GaN (gallium nitride) (space group P6<sub>3</sub>mc), Fe_Ga at an a-type edge threading dislocation, Burgers vector 1/3⟨11-20⟩, line along [0001], glide plane (1-100), core structure: 8 ring, one defect per 10.4 Å of line by DFT-r2SCAN → d<sub>NN</sub>(Fe), bulk, q = 0 1.97 Å, Löwdin charge of Fe in the bulk, charge state 0 1.57 e, Hirshfeld magnetic moment of Fe in the bulk in charge state 0 3.91 μB, relaxation volume Ω<sub>rel</sub> in the bulk for charge state 0 0.9 Å3